DFT results

Q: What does HSE06 on r²SCAN geometries give for an O atom (bonded to 1 In, 1 Ga and 2 Zn; 3.94 Å from the defect) at an O vacancy (charge 0; the missing O was bonded to 1 In, 1 Ga and 2 Zn; nearest metals Ga at 1.7 Å, Zn at 1.8 Å, Zn at 2.3 Å, In at 2.4 Å and Zn at 3.2 Å) in amorphous InGaZnO4 (remark: such values missed their lab check; a learned potential made the glass; the sign means little, as η is near 1)?
A: The ¹⁷O NMR quadrupolar coupling parameter C_Q is 3.64 MHz.